Simulation summary

Crystal, Case, Functional, Remark, Result
"In-Ga-Zn oxide (amorphous, 2:3:1 metal atomic ratio)", "O atom (bonded to 2 In, 1 Ga and 1 Zn; 2.77 Å from the defect) at an O vacancy (charge 0; the missing O was bonded to 2 In, 1 Ga and 1 Zn; nearest metals In at 1.9 Å, Ga at 2.2 Å, Zn at 2.4 Å, In at 2.8 Å and Ga at 3.5 Å)", DFT (r2SCAN), such values missed their lab check; a learned potential made the glass, ¹⁷O C_Q 3.14 MHz; η_Q 0.66
"In-Ga-Zn oxide (amorphous, 3:1:1 metal atomic ratio)", "O atom (bonded to 2 In and 1 Ga; 2.80 Å from the defect) at an O vacancy with one H 2.1 Å away (charge -1; as H on metal; the missing O was bonded to 1 In and 3 Zn; the metals nearest to the vacant site are Zn at 1.6 Å, Zn at 1.9 Å, In at 2.0 Å, Zn at 2.7 Å and Zn at 3.3 Å)", HSE06 on r²SCAN geometries, "such values missed their lab check; a learned potential made the glass; it may ionize in a larger cell; metals trap two of the electrons, and in HSE06 such forms are almost never as stable as charge +1", ¹⁷O C_Q 3.17 MHz
amorphous In-Zn-O with In:Zn = 5:1, "O atom (bonded to 4 In; 3.12 Å from the defect) at an O vacancy (charge 0; the missing O was bonded to 3 In and 1 Zn; nearest metals In at 2.0 Å, In at 2.2 Å, In at 2.5 Å, Zn at 3.3 Å and In at 3.5 Å)", HSE06 on r²SCAN geometries, such values missed their lab check; a learned potential made the glass; it may ionize in a larger cell, ¹⁷O C_Q -1.26 MHz
amorphous In-Zn-O with In:Zn = 1:2, "O atom (bonded to 1 In and 2 Zn; 3.81 Å from the defect) at an O vacancy (charge +2; the missing O was bonded to 2 In and 2 Zn; nearest metals In at 2.2 Å, Zn at 2.2 Å, In at 2.3 Å, Zn at 2.8 Å and Zn at 3.4 Å)", LAK on r²SCAN geometries, such values missed their lab check; a learned potential made the glass, ¹⁷O C_Q 4.16 MHz
"In-Ga-Zn oxide (amorphous, 1:3:2 metal atomic ratio)", "O atom (bonded to 1 In, 2 Ga and 1 Zn; 3.21 Å from the defect) at interstitial H (charge -1; as a hydroxyl; nearest metals Ga at 2.4 Å, Zn at 2.4 Å, In at 2.7 Å, Ga at 3.0 Å and Ga at 3.0 Å)", LAK on r²SCAN geometries, "such values missed their lab check; a learned potential made the glass; metals trap two of the electrons, and in HSE06 such forms are almost never as stable as charge +1", ¹⁷O C_Q 2.65 MHz
amorphous In-Ga-O with In:Ga = 2:1, "O atom (bonded to 4 In at 2.12 to 2.39 Å), sample 3, generated by quenching, no defect introduced", DFT (r2SCAN), such values missed their lab check; a learned potential made the glass, ¹⁷O C_Q -3.25 MHz; η_Q 0.73
"In-Ga-Zn oxide (amorphous, 3:2:1 metal atomic ratio)", "O atom (bonded to 2 In and 1 Zn; 2.95 Å from the defect) at an O vacancy holding one H (charge -1; as H on metal; the missing O was bonded to 3 In; nearest metals In at 1.9 Å, In at 2.0 Å, In at 2.4 Å, In at 3.0 Å and Ga at 3.5 Å)", LAK on r²SCAN geometries, "such values missed their lab check; a learned potential made the glass; metals trap two of the electrons, and in HSE06 such forms are almost never as stable as charge +1", ¹⁷O C_Q 3.98 MHz
amorphous In-Ga-O with In:Ga = 1:1, "O atom (bonded to 3 In and 1 Ga; 3.41 Å from the defect) at interstitial H (charge +1; as a hydroxyl; nearest metals In at 2.6 Å, In at 2.6 Å, In at 3.0 Å, In at 3.4 Å and In at 3.4 Å)", LAK on r²SCAN geometries, such values missed their lab check; a learned potential made the glass, ¹⁷O C_Q 2.43 MHz
amorphous In-Zn oxide (In:Zn = 2:1), "O atom (bonded to 3 In and 1 Zn; 3.20 Å from the defect) at an O vacancy (charge 0; the missing O was bonded to 3 In; nearest metals In at 1.7 Å, In at 2.3 Å, In at 2.5 Å, In at 3.0 Å and In at 3.2 Å)", DFT (r2SCAN), such values missed their lab check; a learned potential made the glass; the structure isn't a minimum in HSE06, ¹⁷O C_Q -2.14 MHz; η_Q 0.43
"In-Ga-Zn oxide (amorphous, 1:1:2 metal atomic ratio)", "O atom (bonded to 1 In, 1 Ga and 1 Zn; 3.61 Å from the defect) at an O vacancy (charge +2; the missing O was bonded to 4 Zn; nearest metals Zn at 1.9 Å, Zn at 2.2 Å, Zn at 2.4 Å, Zn at 2.7 Å and Zn at 2.9 Å)", HSE06 on r²SCAN geometries, such values missed their lab check; a learned potential made the glass, ¹⁷O C_Q 6.10 MHz
amorphous Ga-Zn oxide (Ga:Zn = 1:1), "O atom (bonded to 1 Ga and 3 Zn; 3.98 Å from the defect) at an O vacancy holding two H (charge 0; as two H on metals; the missing O was bonded to 2 Ga and 1 Zn; nearest metals Ga at 1.7 Å, Ga at 2.9 Å, Ga at 3.1 Å, Zn at 3.6 Å and Ga at 3.7 Å)", LAK on r²SCAN geometries, such values missed their lab check; a learned potential made the glass; includes a lasting rearrangement of the glass, ¹⁷O C_Q 2.71 MHz
"In-Ga-Zn oxide (amorphous, 1:1:4 metal atomic ratio)", "O atom (bonded to 1 Ga and 3 Zn; 3.65 Å from the defect) at interstitial H (charge +1; as a hydroxyl; nearest metals Zn at 2.3 Å, Ga at 2.4 Å, Zn at 2.5 Å, Ga at 2.6 Å and Zn at 3.1 Å)", HSE06 on r²SCAN geometries, such values missed their lab check; a learned potential made the glass; includes a lasting rearrangement of the glass, ¹⁷O C_Q -2.21 MHz